Calculated properties

We ran RPBE//rev-vdW-DF2 on an adlayer of vtms on Al/Cu-terminated η2-CuAl(001) (axes b < c < a) (1.48 nm² cell, vtms: vinyltrimethylsilane, SiC5H12) (remark: not checked against measurements; a forced packing, past saturation) and found that its mean adsorption energy per adsorbate (negative if bound) (4.1 per nm²) is 1.83 eV.
When an adlayer of AlF on Al-terminated NiAl(100) (1.0 nm² cell) is calculated with rev-vdW-DF2 (remark: not checked against measurements), the mean adsorption energy per adsorbate (negative if bound) (1.0 per nm²) is -2.44 eV, the mean adsorption energy per adsorbate (negative if bound) (4.0 per nm²) is -2.24 eV, the mean adsorption energy per adsorbate (negative if bound) (8.0 per nm²) is -2.22 eV, the mean adsorption energy per adsorbate (negative if bound) (10.0 per nm²) is -2.19 eV, the mean adsorption energy per adsorbate (negative if bound) (11.0 per nm²) is -2.13 eV and the mean adsorption energy per adsorbate (negative if bound) (12.1 per nm²) is -1.99 eV.
When AlCl* on Rh(100) (1.16 nm² surface supercell) is calculated with RPBE//rev-vdW-DF2 (remark: not checked against measurements; a forced packing, past saturation), the mean adsorption energy per adsorbate (negative if bound) (13.8 per nm²) is -1.78 eV.
We ran optB88-vdW//rev-vdW-DF2 on the CO adlayer on the Al-terminated Ni2Al3(10-11) surface (1.21 nm² surface supercell) (remark: not checked against measurements) and found that its mean adsorption energy per adsorbate (negative if bound) (0.8 per nm²) is -1.44 eV, its mean adsorption energy per adsorbate (negative if bound) (4.1 per nm²) is -1.17 eV, its mean adsorption energy per adsorbate (negative if bound) (5.8 per nm²) is -1.10 eV, its mean adsorption energy per adsorbate (negative if bound) (9.9 per nm²) is -0.87 eV and its mean adsorption energy per adsorbate (negative if bound) (12.4 per nm²) is -0.77 eV.
When an Al/Cu-terminated θ-CuAl2(101) slab with adsorbed CH3 (1.41 nm² surface supercell) is calculated with rev-vdW-DF2 (remark: not checked against measurements; the surface itself rearranges; at best metastable in rev-vdW-DF2; may be far too high, as forms that rebuild the surface were set aside), the mean adsorption energy per adsorbate (negative if bound) (10.7 per nm²) is -1.67 eV.
When an adlayer of CO on Al/Ru-terminated RuAl(110) (1.01 nm² cell) is calculated with RPBE//rev-vdW-DF2 (remark: not checked against measurements; a forced packing, past saturation), the mean adsorption energy per adsorbate (negative if bound) (13.8 per nm²) is -0.85 eV and the mean adsorption energy per adsorbate (negative if bound) (15.8 per nm²) is -0.41 eV.